Computed values

HI oxidative addition at Rh(Me-amd)(CO)$_{2}$ forming RhH(Me-amd)I(CO)$_{2}$ in the gas phase, Me-amd: N,N'-dimethylacetamidinate by PW6B95-D3(BJ)//ωB97X-D3(BJ) (remark: the same calculation in ωB97M-V missed its lab check on activation energies) => singlet TS enthalpy relative to isolated reactants (T = 298 K) 10.2 kJ/mol
the gas-phase protolysis MoO2(OH)Cl + H2O → MoO2(OH)2 + HCl by PBE0-D3(BJ)//ωB97X-D3(BJ) (remark: the same calculation in ωB97M-V missed its lab check on activation energies) => singlet TS enthalpy relative to isolated reactants (T = 298 K) 38.1 kJ/mol
gas-phase addition Mo((CH3)3CN)2Cl2 + CH3OH → Mo((CH3)3CNH)((CH3)3CN)(CH3O)Cl2 by ωB97M-V//ωB97X-D3(BJ) (remark: not checked against measurements) => singlet TS enthalpy relative to isolated reactants (T = 298 K) 37.7 kJ/mol
the gas-phase protolysis WH2Cp2 + CH3SH → WH2(CH3S)Cp + CpH by PW6B95-D3(BJ)//ωB97X-D3(BJ) (remark: the same calculation in ωB97M-V missed its lab check on activation energies; the saddle lies below the separated products; part of the path wasn't followed, so the barrier may be higher) => singlet TS enthalpy relative to isolated reactants (T = 298 K) 138.0 kJ/mol
gas-phase ligand-exchange reaction Sb(N(CH$_{3}$)$_{2}$)3 + Al(CH$_{3}$)$_{3}$ → Sb(N(CH$_{3}$)$_{2}$)2(CH$_{3}$) + Al(N(CH$_{3}$)$_{2}$)(CH$_{3}$)$_{2}$ by r2SCAN-D4//ωB97X-D3(BJ) (remark: not checked against measurements) => singlet TS enthalpy relative to isolated reactants (T = 298 K) -24.8 kJ/mol
abstraction reaction VCl$_{4}$ + CH$_{3}$ → VCl$_{3}$ + CH$_{3}$Cl in the gas phase by PBE0-D3(BJ)//ωB97X-D3(BJ) (remark: the same calculation in ωB97M-V missed its lab check on activation energies) => 298 K activation enthalpy for the triplet channel measured from the separated-reactant asymptote -2.3 kJ/mol
bimolecular gas-phase exchange Ta(CH$_{3}$)$_{3}$Cl$_{2}$ + GeH$_{4}$ → TaH(CH$_{3}$)$_{3}$Cl + GeH$_{3}$Cl by PW6B95-D3(BJ)//ωB97X-D3(BJ) (remark: not checked against measurements) => singlet TS enthalpy relative to isolated reactants (T = 298 K) 124.1 kJ/mol
gas-phase reaction WCl5 + Si(NH2)(OSiH3)3 → W(NHSi(OSiH3)3)Cl4 + HCl, second reactant: a molecular model of an amino group on oxide; surface modeled: silicon oxynitride by r2SCAN-D4//ωB97X-D3(BJ) (remark: not checked against measurements; strong spin-orbit coupling is left out) => activation enthalpy ΔH‡ at 298 K for the doublet pathway from isolated reactants -2.2 kJ/mol
the gas-phase oxygen transfer IrCl(CO)2 + N2O → IrOCl(CO)2 + N2 by CCSD(T)//ωB97X-D3(BJ) (remark: the same calculation in ωB97M-V missed its lab check on activation energies; part of the path wasn't followed, so the barrier may be higher; strong spin-orbit coupling is left out; a far lower saddle may exist; its basis overbinds saddles with such heavy atoms, so the barrier is probably too low) => singlet TS enthalpy relative to isolated reactants (T = 298 K) 73.2 kJ/mol
the gas-phase protolysis Hf(CH3O)4 + PH3 → Hf(CH3O)3(PH2) + CH3OH by ωB97M-V//ωB97X-D3(BJ) (remark: this method missed its lab check on activation energies; the saddle lies below the separated products) => singlet TS enthalpy relative to isolated reactants (T = 298 K) 102.9 kJ/mol
gas-phase conversion of Ta(CH$_{3}$O)$_{2}$(OH)$_{3}$ to Ta(CH$_{3}$O)(OH)$_{4}$ via protonolysis by H$_{2}$O with release of CH$_{3}$OH by r2SCAN-D4//ωB97X-D3(BJ) (remark: the same calculation in ωB97M-V missed its lab check on activation energies; the saddle lies below the separated products) => singlet TS enthalpy relative to isolated reactants (T = 298 K) -16.7 kJ/mol
gas-phase reaction Hf(CH3O)(MeCp)2(CH3) + cyclo[OSiH2OSiH2] → Hf(OSiH2OSiH2(cyclo[C(CH3)CHCHCHCH]))(CH3O)(MeCp)(CH3), second reactant: a molecular model of a siloxane ring of two Si; surface modeled: silica by PW6B95-D3(BJ)//ωB97X-D3(BJ) (remark: not checked against measurements) => singlet TS enthalpy relative to isolated reactants (T = 298 K) 66.6 kJ/mol